Simulation summary

1. rhombohedral Mg₂Sc₃AlO₈ in R-3m, rhombohedral: r²SCAN static k value 12.5
2. rhombohedral CaPdH₆ in R-3m, rhombohedral: GGA-PBEsol static k value 17.5
3. rhombohedral LuCdPO in R-3m, rhombohedral: r2SCAN+D3(BJ)-ATM (remark: doubtful) static k value 18.8
4. Al2GaSbAs2 in P1: GGA-PBEsol (remark: doubtful) static k value 13.7
5. rhombohedral In₂ScAl₂N₅ in R3m, rhombohedral, at the lattice parameters of In₂GaAl₂N₅: GGA-PBEsol (remark: doubtful) static k value 10.8
6. AlVO4 in C2/m: GGA-PBEsol static k value 21.8
7. BeZn4S3Se2 in R3m: GGA-PBEsol static k value 9.3
8. cubic Rb₂SiH₆ in Fm-3m, cubic: GGA-PBEsol static k value 5.9
9. monoclinic AuBiO₂ in C2/m, monoclinic: GGA-PBEsol static k value 25.8
10. orthorhombic KAuO₂ in Cmcm, orthorhombic, ε_biax = +1.5% in the (001) plane: GGA-PBEsol static k value 6.7
11. NbCoSi in F-43m, +3% uniaxial strain along [111]: GGA-PBEsol (remark: doubtful) static k value 34.1
12. rhombohedral Al₆WO₁₂ in R-3, rhombohedral, 6 GPa: GGA-PBEsol static k value 19.1
13. MgZn2WN4 in I-42m: GGA-PBEsol static k value 11.9
14. monoclinic Ca₂InSbO₆ in C2/m, monoclinic, ε_biax = +1.6% in the (100) plane: r²SCAN static k value 41.0
15. orthorhombic Al₄CO₄ in Cmc2₁, orthorhombic, ε_biax = -0.5% in the (001) plane: GGA-PBEsol static k value 6.3
16. rhombohedral Mg₂YNbO₆ in R3, rhombohedral: r²SCAN static k value 17.2
17. cubic In₂Ge₂O₇: GGA-PBEsol static k value 20.8
18. monoclinic Na₄AuI₂Cl in P2/m, monoclinic: r²SCAN static k value 7.6
19. SrCa4O5 in C2/m, +1.6% biaxial strain in the (001) plane, other dimensions held: GGA-PBEsol static k value 19.8
20. tetragonal K₃NaO₂ in P-4m2, tetragonal: GGA-PBEsol static k value 14.2
21. triclinic CsHSe in P-1, triclinic: r²SCAN static k value 5.9
22. tetragonal ZnInAlTe₄ in I-4, tetragonal: GGA-PBEsol (remark: doubtful) static k value 12.3
23. monoclinic Ag₃Al₂GaO₆ in C2/m, monoclinic: r2SCAN+D3(BJ) static k value 10.2
24. orthorhombic Li₄Be₄AsP₃ in Imm2, orthorhombic: GGA-PBEsol static k value 23.6